First-principles data

compound; case; theory; remark; E_B(Hf 4f7/2) − E_B(substrate Hf 4f7/2) [eV]
hydroxylated monoclinic HfO2(-111), with 2.3 terminal OH and 2.3 bridging OH per nm²; "surface Hf atom (bonded to 6 O, and to O of the adsorbate; 1.8 Å below the adsorbate-free surface's top heavy atom) beside the adsorbed product of the step O-H* + O-Hf(OMe)3* → (O)2Hf(OMe)2* + MeOH (earlier: Hf(OMe)4 monomer binds at O-H and loses OMe as MeOH), coverage 0.76 per nm²"; PBEsol ΔSCF on r2SCAN+rVV10 geometries; "its lab check passed, but had no case like this; the product may have lower forms; less sure for a transition metal in a compound"; 0.05